Computed values

TASK predicts that a Ga vacancy near the interface of Al2O3 on GaN(0001) (1.6 Å into the GaN from interface 2, the N face, (000-1), of GaN against Al2O3, at a site bonded to 4 N) (remark: one site in one model; the same calculation in HSE06 missed its lab check) has a transition level above valence band of GaN (-1/-2) of 1.44 eV.
HSE06 gives V_N near the SiO2/GaN(1-100) interface (1.8 Å into the GaN from interface 2, site bonded to 4 Ga) (remark: one site in one model; a metastable level; this method missed its lab check) a transition level above valence band of GaN (0/-1) of 3.13 eV, a transition level below conduction band of GaN (0/-1) of 0.08 eV, a transition level above valence band of amorphous SiO2 (0/-1) of 4.41 eV and a transition level below conduction band of amorphous SiO2 (0/-1) of 3.07 eV.